| crystal | case | functional | remark | d_TS(Si–C), reacting atoms [Å] | d_TS(Al–O), reacting atoms [Å] | d_TS(Si–O), reacting atoms [Å] | d_TS(Al–C), reacting atoms [Å] |
|---|---|---|---|---|---|---|---|
| methylated amorphous SiO2 (a model of SiOCH), with 2.8 Si-CH3 and 1.4 OH per nm² | reaction O-[C3H9Si]* + Al(iBu)3 → O-Al(iBu)2* + [C3H9Si]iBu (Al(iBu)3 = triisobutylaluminium) at a full inhibitor layer of (dimethylamino)trimethylsilane (bound by SiMe3(NMe2) + H* → SiC3H9* + C2H7N; 0.7 per nm²), 1.45 nm² cell | r²SCAN+rVV10 | one patch of a glass that a learned potential made; the slab may have a lower form | 2.56 | 1.93 | 1.94 | 2.07 |